Computed values

formula & space group & system & theory & result \\
\hline
GaY2Ge & P21/m & - & DFT-r2SCAN & volume 23 Å^3/atom \\
Hf2La2O7 pyrochlore & - & hafnium vacancy & DFT-HSE06 & transition level (3+/4+) above Ev 1.12 eV \\
UAuCsS3 & Cmcm & - & r2SCAN+rVV10 & magnitude of the Au quadrupole coupling constant 237 MHz; highest-frequency Au NQR line 119 MHz \\
NaHgAuS2 & Pccm & 197Au Mössbauer spectrum & r2SCAN+rVV10 & Au quadrupole splitting -6.50 mm/s; Vzz(Au) -61.3 ×10²¹ V/m²; asymmetry parameter η of the Au EFG tensor 0.06 \\
CdHgTeS & R3m & hole-type charge carriers & HSE06 with spin–orbit coupling & absolute Seebeck coefficient S(T = 300 K) at doping level N = 1e+18 cm⁻³ 111 μV/K; absolute Seebeck coefficient S(T = 300 K) at doping level N = 1e+19 cm⁻³ 158 μV/K \\
β-InSe & - & mobile electrons & HSE06 with spin–orbit coupling & absolute Seebeck coefficient S(T = 300 K) at doping level N = 1e+20 cm⁻³ -23 μV/K \\
GaTiV3Se8 & R3m & - & r2SCAN with spin–orbit coupling & MCA constant 0.23 MJ/m³; E_MAE 0.099 meV per magnetic atom; magnetocrystalline anisotropy field μ₀H_A 2.3 T \\
Zn4Fe & I4/m & - & r2SCAN with spin–orbit coupling & iron orbital moment m_orb for S ∥ c 0.053 μB; Fe orbital moment for magnetization along the a axis 0.058 μB \\
RhNi3Y2P4 & P-4m2 & - & DFT-r2SCAN & elastic tensor component C66 32.4 GPa \\
CoRu3Al4 & I4/mmm & - & r2SCAN with spin–orbit coupling & MCA constant 0.060 MJ/m³; E_MAE 0.038 meV per magnetic atom \\
Hf4CoPd & P4/mcc & - & r2SCAN with spin–orbit coupling & cobalt orbital moment m_orb for S ∥ c 0.038 μB; Co orbital moment for magnetization along the a axis 0.025 μB \\
IrFePb2O8 & Cmmm & - & DFT-r2SCAN & Vzz(Ir) 20.4 ×10²¹ V/m²; asymmetry parameter η of the Ir EFG tensor 0.35 \\
Pd3V2 & I4/mmm & - & r2SCAN with spin–orbit coupling & μ_orb of V (spins ∥ [0 1 0.88]) -0.013 μB; μ_orb of V (spins ∥ [0 1 −0.02]) -0.002 μB \\
IrNiO4 & I41md & - & r2SCAN+U & Vzz(Ir) -22.9 ×10²¹ V/m²; asymmetry parameter η of the Ir EFG tensor 0.54 \\
VMnSe3 & P21/m & - & DFT-r2SCAN & μ_0M_s 0.68 T; spin polarization at the Fermi level 100 % \\
BaCaAg & I4mm & - & DFT-r2SCAN & total DOS at the Fermi energy 0.71 per eV per atom; band-structure Sommerfeld coefficient γ_band 4.98 mJ/(mol K²) \\
TmNa2RbF6 & R3 & holmium atom occupying a sodium lattice site, at (0, 0, 0.22), Wyckoff 3a & r2SCAN with HSE06 band edges & unpaired electron count excluding 4f shells at charge +1 1 \\
RhIr2Zn & C2/m & - & DFT-r2SCAN & Vzz(Ir) 6.47 ×10²¹ V/m²; asymmetry parameter η of the Ir EFG tensor 0.63; magnitude of the Ir quadrupole coupling constant 128 MHz; highest-frequency Ir NQR line 67.9 MHz \\
Ir3Th7 & P63mc & - & DFT-r2SCAN & Vzz(Ir) 24.1 ×10²¹ V/m²; asymmetry parameter η of the Ir EFG tensor 0.55; magnitude of the Ir quadrupole coupling constant 475 MHz; highest-frequency Ir NQR line 249 MHz \\
10H-SiC & P3m1 & hole-type charge carriers & HSE06 with spin–orbit coupling & absolute Seebeck coefficient S(T = 900 K) at doping level N = 1e+18 cm⁻³ 738 μV/K; absolute Seebeck coefficient S(T = 900 K) at doping level N = 1e+19 cm⁻³ 539 μV/K; absolute Seebeck coefficient S(T = 900 K) at doping level N = 1e+20 cm⁻³ 342 μV/K; absolute Seebeck coefficient S(T = 900 K) at doping level N = 1e+21 cm⁻³ 156 μV/K \\
InAu2Hf2 & P42/mnm & 197Au Mössbauer resonance & DFT-r2SCAN & Au quadrupole splitting 1.55 mm/s; Vzz(Au) 13.8 ×10²¹ V/m²; asymmetry parameter η of the Au EFG tensor 0.59 \\
Zn2FeIrO6 & P21/c & 193Ir Mössbauer spectrum & DFT-r2SCAN & Ir quadrupole splitting -2.28 mm/s; Vzz(Ir) -12.9 ×10²¹ V/m²; asymmetry parameter η of the Ir EFG tensor 0.96 \\
NpLiBr6 & R-3 & - & r2SCAN+rVV10 & theoretical Eg^SOC 0.66 eV \\
Au2Mn4CN & P-3m1 & - & DFT-r2SCAN & asymmetry parameter η of the N EFG tensor 0.41 \\
ABW-type AlRbSiO4 & - & for T = 300 K & DFT-r2SCAN & four-phonon scattering as a percentage of all scattering of heat-carrying phonons 13; percentage of κ_lat carried by phonon coherences 24 \\
Ir2MgK3O9 & P63/mmc & - & DFT-r2SCAN & magnitude of the Ir quadrupole coupling constant 292 MHz; highest-frequency Ir NQR line 147 MHz \\
IrFeLaGe2 & I-4m2 & - & r2SCAN with spin–orbit coupling & MCA constant 3.56 MJ/m³; E_MAE 2.1 meV per magnetic atom \\
gillespite-type CrSrSi4O10 & - & for T = 300 K & r2SCAN+U & 50% thermal conductivity accumulation frequency at 100 nm grain size 122 cm-1 \\
Zn3Se2S & Cc & selenium interstitial & r2SCAN with HSE06 band edges & FWHM at 300 K of the luminescence from electron capture by a centre of charge +1 0.30 eV \\
Ga2CuIr4Sc & P4/mmm & 193Ir Mössbauer resonance & DFT-r2SCAN & Ir quadrupole splitting -0.72 mm/s; Vzz(Ir) -4.47 ×10²¹ V/m²; asymmetry parameter η of the Ir EFG tensor 0.55 \\
BeCd3S4 & I-42m & - & DFT-r2SCAN & temperature derivative of thermal pressure in the a direction at 300 K 1.3 MPa/K; temperature derivative of thermal pressure in the b direction at 300 K 1.3 MPa/K; thermal pressure coefficient along the c axis at 300 K 1.2 MPa/K \\
Zr5TiNi6 & C2/m & - & DFT-r2SCAN & ΔEf -0.4 eV per atom \\